AgGa2AsSe2 (I-4m2, #119), (100) facet, 4.0 Å thick layer / HSE12 / EA 3.8 eV
Cu2HgGeSSe3 (Cm), (010) surface, 16.1 Å film / HSE12s / EA 4.9 eV
In2AlPAs2 (I-4m2, #119), (100) facet, 4.2 Å thick layer / LDA / EA 3.7 eV
In2S3 (Pbam, #55), 2D sheet, 2 layers thick / rVV10 / EA 5.1 eV
KLi2Sb (Pmmn, #59), (100) facet, 14.2 Å thick layer / TASK / EA 0.8 eV
MgGeO3, (110) surface slab, approximately 8 Å thick, with S on the outermost O sites / r2SCAN / EA 5.1 eV
Ba2BiNbO6 (C2/m), (010) surface, 12.0 Å film / r2SCAN+rVV10 / EA 2.4 eV
CsInBr3 (Fm-3m, #225), (110) facet, 12.1 Å thick layer / r2SCAN / EA 4.5 eV
VMoTaO6 (P-421m), (101) surface, 8.3 Å film / HSE12 / EA 4.2 eV
Hf2PtSe4Te2, 2D sheet / PBEsol (remark: doubtful) / EA 4.5 eV
TlMnCl3 (Pnma, #62), (010) facet, 7.5 Å thick layer / HSE06 / EA 2.6 eV
Cd5ZnSe6 (P31m, #157), (10-10) facet, 12.8 Å thick layer / EV93 / EA 3.7 eV
RbLi2F3 (I4/mmm, #139), (100) facet, 9.6 Å thick layer / r2SCAN+D3(BJ)-ATM / EA 0.5 eV
In3Ga3S2Te4 (Cm, #8), 2D sheet, 3 layers thick / HSE06+D3 / EA 3.8 eV
ordered AgCl0.5Br0.5 (Fmm2, #42), (100) facet, 11.2 Å thick layer / LDA / EA 4.9 eV
ordered Mg0.2Cd0.2Zn0.6Te (R3m, #160), (11-20) facet, 8.8 Å thick layer / HSE06 / EA 3.2 eV
ordered InGaS1.5Se1.5 (C2, #5), (100) facet, 9.5 Å thick layer / PBEsol / EA 5.0 eV
Sr3CoC3N3 (P63/m, #176), (0001) facet, 5.3 Å thick layer / r2SCAN / EA 1.6 eV
NbOBr2, point defect Sb_Nb in a sheet, 1 out of 8 / r2SCAN / EA 5.1 eV
MgCd2Cl6, 2D sheet / MS1 / EA 3.4 eV
ordered In0.75Ga0.25P0.75Sb0.25 (Amm2, #38), (010) facet, 20.9 Å thick layer / PBEsol / EA 4.4 eV
CdGeN2 (I-42d), (110) surface, 3.5 Å film / r2SCAN / EA 4.0 eV
matlockite-type BiOBr, 2D sheet, 3 layers thick / r2SCAN+rVV10 / EA 4.8 eV
RbGeF2Cl (P21/m, #11), (010) facet, 9.0 Å thick layer / HISS / EA 1.7 eV
MgBeSn2As4 (I-4, #82), (100) facet, 8.7 Å thick layer / PBEsol / EA 4.0 eV
KZrSe2F (P21/m, #11), (010) facet, 3.8 Å thick layer / HLE16 / EA 5.0 eV
KGeVCl6 (P312, #149), (11-20) facet, 9.8 Å thick layer / HSE06 / EA 4.9 eV
Cd3SSe2 (Cc, #9), (010) facet, 12.7 Å thick layer / PBEsol / EA 4.6 eV
CsPdBr3 (C2/m, #12), (010) facet, 10.7 Å thick layer / r2SCAN / EA 4.8 eV
Pd2S3 (Pmmn, #59), 2D sheet, 2 layers thick / vdW-DF-cx / EA 4.7 eV
K4OBr2 (I4/mmm, #139), (100) facet, 5.1 Å thick layer / HSEsol+SOC / EA 1.2 eV
NaBaAgSnSe4 (I-4, #82), (100) facet, 11.1 Å thick layer / HSE06 / EA 3.9 eV